HSE06-D3(BJ)//r2SCAN+rVV10 gives the reaction O-[C3H9Si]* + MoO2Cl2 → O-MoOCl2(O[C3H9Si])* at a full inhibitor layer of (dimethylamino)trimethylsilane (bound by SiMe3(NMe2) + H* → SiC3H9* + C2H7N; 2.3 per nm²), less one molecule per cell, on hydroxylated rutile SnO2(110) surface, terminal OH density 4.7 nm⁻² and bridging OH density 4.7 nm⁻² (1.29 nm² supercell) (remark: not checked against measurements; a structure isn't fully relaxed; from a constrained structure, not a true saddle; sensitive to the slab's thickness) a transition-state energy (relative to the separated reactants) of 1.01 eV and an activation barrier (from the adsorbed state) of 2.13 eV.
optB88-vdW//r2SCAN+rVV10 predicts that the reaction HfCp(NMe2)3 → C11H22HfN3* + H* (by C-H scission; HfCp(NMe2)3 = (cyclopentadienyl)tris(dimethylamido)hafnium) at a full inhibitor layer of thiophene (bound by thiophene → C4H3S* + ½ H2; 4.7 per nm²) on bare (111) face of copper (1.48 nm² supercell) (remark: not checked against measurements) has a transition-state energy (relative to the separated reactants) of 1.20 eV, an activation barrier (from the adsorbed state) of 2.02 eV and a shift of the transition-state energy by the inhibitor (inhibited less uninhibited surface, each at its best site) of 1.73 eV.
r2SCAN+rVV10 predicts that the reaction Ru(cymene)(chd) → Ru(chd)* + cymene* (Ru(cymene)(chd) = (1,3-cyclohexadiene)(p-cymene)ruthenium) at a full inhibitor layer of bis(dimethylamino)dimethylsilane (bound by SiMe2(NMe2)2 → SiC4H12N* + C2H6N*; 1.1 per nm²) on TiN (100), bare (1.78 nm² supercell) (remark: not checked against measurements; from a constrained structure, not a true saddle; its electronic state is in doubt) has a transition-state energy (relative to the separated reactants) of 4.18 eV and an activation barrier (from the adsorbed state) of 5.03 eV.
r2SCAN+rVV10 predicts that the reaction HfCl4 → HfCl3* + Cl* at a full inhibitor layer of dichlorodimethylsilane (bound by SiMe2Cl2 + H* → SiC2H6Cl* + HCl; 3.3 per nm²) on a-HfO2 slab with 6.7 surface OH per nm² (1.19 nm² supercell) (remark: not checked against measurements; an unconfirmed saddle; one patch of a glass that a learned potential made) has a transition-state energy (relative to the separated reactants) of 1.10 eV, an activation barrier (from the adsorbed state) of 1.78 eV and a shift of the transition-state energy by the inhibitor (inhibited less uninhibited surface, each at its best site) of 3.37 eV.
r2SCAN+rVV10 gives the reaction [C8H17O3P]H* + Hf(NMe2)4 → [C8H17O3P]Hf(NMe2)3* + HNMe2 (Hf(NMe2)4 = tetrakis(dimethylamido)hafnium) at a full inhibitor layer of octylphosphonic acid (bound by OctPO3H2 + NH2* → PC8H18O3* + NH3; 4.3 per nm²) on a-Si3N4 with 4.3 NH2/nm² and 4.3 NH/nm² (1.16 nm² supercell) (remark: not checked against measurements; from a constrained structure, not a true saddle; its edge-sharing tetrahedra may be unusually reactive; one patch of a glass that a learned potential made; the slab has a lower form) a transition-state energy (relative to the separated reactants) of 3.39 eV and an activation barrier (from the adsorbed state) of 4.01 eV.
optB88-vdW//r2SCAN+rVV10 gives the reaction Hf(NMe2)4 → C8H23HfN4* + H* (by C-H scission; Hf(NMe2)4 = tetrakis(dimethylamido)hafnium) at a full inhibitor layer of aniline (bound by aniline → C6H6N* + ½ H2; 3.4 per nm²) on bare W-terminated (0001) surface of WC (0.88 nm² supercell) (remark: not checked against measurements; from a constrained structure, not a true saddle; the layer has a lower form) a transition-state energy (relative to the separated reactants) of 1.04 eV and a shift of the transition-state energy by the inhibitor (inhibited less uninhibited surface, each at its best site) of 3.99 eV.
rev-vdW-DF2//r2SCAN+rVV10 predicts that the reaction Hf(NMe2)4 → Hf(NMe2)3* + NMe2* (Hf(NMe2)4 = tetrakis(dimethylamido)hafnium) at a full inhibitor layer of butyltrihydroxysilane (bound by Si(nBu)(OH)3 → SiC4H11O3* + ½ H2; 5.4 per nm²), less one molecule per cell, on bare (110) face of tungsten (1.48 nm² supercell) (remark: not checked against measurements; from a constrained structure, not a true saddle; the inhibitors move aside, over an unknown barrier; the reference layer relaxed to a lower form) has a transition-state energy (relative to the separated reactants) of 5.18 eV, an activation barrier (from the adsorbed state) of 5.72 eV and a shift of the transition-state energy by the inhibitor (inhibited less uninhibited surface, each at its best site) of 8.19 eV.
rev-vdW-DF2//r2SCAN+rVV10 gives the reaction Hf(MeCp)2Me(OMe) → C14H19HfO* + H* (by C-H scission; Hf(MeCp)2Me(OMe) = methoxo(methyl)bis(methylcyclopentadienyl)hafnium) on bare C54 TiSi2(001) surface (1.57 nm² supercell) (remark: r2SCAN+rVV10 missed its lab check on barriers; the saddle may be that of another motion; the slab has a lower form) a transition-state energy (relative to the separated reactants) of -1.48 eV and a largest barrier from a minimum on the path itself of 0.70 eV.
optB88-vdW//r2SCAN+rVV10 gives the reaction O-H* + GaCl3 → O-GaCl2* + HCl at a full inhibitor layer of aniline (bound by aniline + OH* → C6H6N* + H2O; 4.5 per nm²), less one molecule per cell, on a-Al2O3 slab with 7.2 surface OH per nm² (1.11 nm² supercell) (remark: not checked against measurements; one patch of a glass that a learned potential made; the slab has a lower form) a transition-state energy (relative to the separated reactants) of -0.29 eV, an activation barrier (from the adsorbed state) of 0.97 eV, a shift of the transition-state energy by the inhibitor (inhibited less uninhibited surface, each at its best site) of 0.50 eV, a reaction energy (from the separated reactants to the adsorbed products) of -0.69 eV and a reaction energy (from the separated reactants to the separated products) of -0.24 eV.
optB88-vdW//r2SCAN+rVV10 predicts that the reaction Ru(tmm)(CO)3 → Ru(tmm)(CO)2* + CO (Ru(tmm)(CO)3 = tricarbonyl(trimethylenemethane)ruthenium) at a full inhibitor layer of (dimethylamino)trimethylsilane (bound by SiMe3(NMe2) + H* → SiC3H9* + C2H7N; 2.8 per nm²), less one molecule per cell, on (0001) facet of wurtzite-type ZnO bearing 5.6 bridging hydroxyl (OH) groups per square nanometer (1.44 nm² supercell) (remark: not checked against measurements; from a constrained structure, not a true saddle; the polar slab has an unscreened field) has a transition-state energy (relative to the separated reactants) of 0.74 eV, an activation barrier (from the adsorbed state) of 1.73 eV and a shift of the transition-state energy by the inhibitor (inhibited less uninhibited surface, each at its best site) of 0.26 eV.
HSE06-D3(BJ)//r2SCAN+rVV10 predicts that the reaction Si-H* + MoCl5 → Si-MoCl4* + HCl on Si(100)-(2×1), with one OH and one H on each dimer, and every OH on the same side of the row (1.18 nm² cell) (remark: r2SCAN+rVV10 missed its lab check on barriers; a lower path may exist; its electronic state is in doubt) has a transition-state energy (relative to the separated reactants) of -0.40 eV.
optB88-vdW//r2SCAN+rVV10 gives the reaction [C6H12BO2]* + Ru(tmm)(CO)3 → [C6H12BO2]Ru(tmm)(CO)2* + CO (Ru(tmm)(CO)3 = tricarbonyl(trimethylenemethane)ruthenium) at a full inhibitor layer of pinacolborane (bound by HBpin → BC6H12O2* + ½ H2; 2.5 per nm²) on bare (0001) face of ruthenium (1.57 nm² supercell) (remark: not checked against measurements; a structure isn't fully relaxed; from a constrained structure, not a true saddle) a transition-state energy (relative to the separated reactants) of 2.74 eV and an activation barrier (from the adsorbed state) of 3.28 eV.
optB88-vdW//r2SCAN+rVV10 gives the reaction O-[C3H9Si]* + GaCl3 → O-GaCl2* + [C3H9Si]Cl at a full inhibitor layer of (dimethylamino)trimethylsilane (bound by SiMe3(NMe2) + H* → SiC3H9* + C2H7N; 2.8 per nm²), less one molecule per cell, on amorphous SiO2 with 4.1 OH per nm² (1.45 nm² cell) (remark: not checked against measurements; one patch of a glass that a learned potential made; the slab has a lower form) a transition-state energy (relative to the separated reactants) of 0.46 eV, an activation barrier (from the adsorbed state) of 1.52 eV, a reaction energy (from the separated reactants to the adsorbed products) of -0.34 eV and a reaction energy (from the separated reactants to the separated products) of 0.15 eV.
HSE06-D3(BJ)//r2SCAN+rVV10 gives the reaction [C4H9O3P]H* + Ru(EtCp)2 → [C4H9O3P]Ru(EtCp)* + EtCpH (Ru(EtCp)2 = bis(ethylcyclopentadienyl)ruthenium) at a full inhibitor layer of butylphosphonic acid (bound by BuPO3H2 → PC4H10O3* + H*; 2.8 per nm²) on Co native oxide surface model: wurtzite CoO(0001), 5.7 OH/nm², all bridging (1.40 nm² supercell) (remark: not checked against measurements; an unconfirmed saddle) a transition-state energy (relative to the separated reactants) of 1.45 eV and an activation barrier (from the adsorbed state) of 2.42 eV.
rev-vdW-DF2//r2SCAN+rVV10 gives the reaction MoO2Cl2 → MoO2Cl* + Cl* at a full inhibitor layer of butylphosphonic acid (bound by BuPO3H2 → PC4H10O3* + ½ H2; 4.8 per nm²), less one molecule per cell, on bare (111) face of platinum (1.67 nm² supercell) (remark: not checked against measurements; an unconfirmed saddle; the reference layer relaxed to a lower form) a transition-state energy (relative to the separated reactants) of -0.70 eV, an activation barrier (from the adsorbed state) of 0.75 eV and a shift of the transition-state energy by the inhibitor (inhibited less uninhibited surface, each at its best site) of 0.39 eV.
optB88-vdW//r2SCAN+rVV10 predicts that the reaction [C6H6N]* + Si(OH)(OtBu)3 → OH* + [C6H6N]Si(OtBu)3* (Si(OH)(OtBu)3 = tris(tert-butoxy)(hydroxy)silane) at a full inhibitor layer of aniline (bound by aniline → C6H6N* + ½ H2; 2.6 per nm²), less one molecule per cell, on bare Mo(110) (1.54 nm² cell) (remark: not checked against measurements) has a transition-state energy (relative to the separated reactants) of -0.13 eV, an activation barrier (from the adsorbed state) of 1.45 eV and a reaction energy (from the separated reactants to the adsorbed products) of -1.35 eV.
r2SCAN+rVV10 predicts that the reaction HfCp(NMe2)3 → Hf(NMe2)3* + C5H5* (HfCp(NMe2)3 = (cyclopentadienyl)tris(dimethylamido)hafnium) on bare (111) face of iridium (1.02 nm² supercell) (remark: this method missed its lab check on barriers; crowded by its periodic images) has a transition-state energy (relative to the separated reactants) of -1.99 eV.
r2SCAN+rVV10 predicts that the reaction O-H* + Ru(tmm)(CO)3 → O-Ru(CO)3(tmm·H)* (Ru(tmm)(CO)3 = tricarbonyl(trimethylenemethane)ruthenium) at a full inhibitor layer of bis(dimethylamino)dimethylsilane (bound by SiMe2(NMe2)2 + H* → SiC4H12N* + C2H7N; 1.9 per nm²) on model Ru native oxide: disordered RuO2 overlayer on Ru(0001), 3.8 OH per nm² (1.57 nm² supercell) (remark: not checked against measurements; from a constrained structure, not a true saddle; one patch of a glass that a learned potential made; the true top may be higher) has a transition-state energy (relative to the separated reactants) of 0.88 eV and a shift of the transition-state energy by the inhibitor (inhibited less uninhibited surface, each at its best site) of 0.97 eV.
RPBE//r2SCAN+rVV10 predicts that the reaction MoO2(acac)2 → C10H13MoO6* + H* (by C-H scission, with the H going to the surface's N; MoO2(acac)2 = bis(acetylacetonato)dioxomolybdenum) on clean c-TaN(100), distorted (1.54 nm² supercell) (remark: r2SCAN+rVV10 missed its lab check on barriers; a structure isn't fully relaxed; crowded by its periodic images; its electronic state is in doubt; other bonds change too; the ideal slab's distortion is peculiar to this cell) has a transition-state energy (relative to the separated reactants) of -2.57 eV.
rev-vdW-DF2//r2SCAN+rVV10 gives the reaction O-H* + MoCl5 → O-MoCl4* + HCl at a full inhibitor layer of acetic acid (bound by AcOH + OH* → C2H3O2* + H2O; 4.1 per nm²), less one molecule per cell, on amorphous MoO3 with 4.1 OH per nm² (a model of molybdenum's native oxide) (1.46 nm² cell) (remark: not checked against measurements; a structure isn't fully relaxed; from a constrained structure, not a true saddle; one patch of a glass that a learned potential made; the products lie above the transition state; the reference layer relaxed to a lower form) a transition-state energy (relative to the separated reactants) of -0.44 eV and a shift of the transition-state energy by the inhibitor (inhibited less uninhibited surface, each at its best site) of -0.23 eV.
rev-vdW-DF2//r2SCAN+rVV10 predicts that the reaction [C4H9S]* + MoCl5 → Cl* + [C4H9S]MoCl4 at a full inhibitor layer of butanethiol (bound by BuSH → C4H9S* + ½ H2; 7.0 per nm²) on bare Rh(111) (0.99 nm² cell) (remark: not checked against measurements; a surface atom is drawn up, over an unknown barrier; an inhibitor lifts off the surface, over an unknown barrier; from a constrained structure, not a true saddle; its electronic state is in doubt; r2SCAN+rVV10's magnetism here may be an artefact) has a transition-state energy (relative to the separated reactants) of 3.04 eV.
HSE06-D3(BJ)//r2SCAN+rVV10 gives the reaction O-H* + MoCl5 → O-MoCl4* + HCl at a full inhibitor layer of ethanol (bound by EtOH + OH* → C2H5O* + H2O; 3.4 per nm²), less one molecule per cell, on amorphous WO3 with 4.1 OH per nm² (a model of tungsten's native oxide) (1.46 nm² cell) (remark: not checked against measurements; a lower path may exist; from a constrained structure, not a true saddle; one patch of a glass that a learned potential made; the products lie above the transition state) a transition-state energy (relative to the separated reactants) of 0.10 eV and a shift of the transition-state energy by the inhibitor (inhibited less uninhibited surface, each at its best site) of 0.35 eV.